Simulation summary

With r2SCAN, we obtain for cubic FeNi24Ga7 (space group Pm-3m, cubic) a bulk modulus B of 204 GPa.

Calculations on a tetragonal BaTiSb2(110) slab (space group I-42d, tetragonal) with RPBE (remark: relaxed again to a c axis 11% longer than its try's) yield a DFT (RPBE) adsorption energy for H* of -0.20 eV.

With r2SCAN, we obtain for BaVReO7 (space group P21) a net magnetization of 0.00 μB/atom.

Calculations on orthorhombic BaThAlP3 (space group Pnma, orthorhombic) with r2SCAN yield a volume per atom of 24.8 Å3/atom.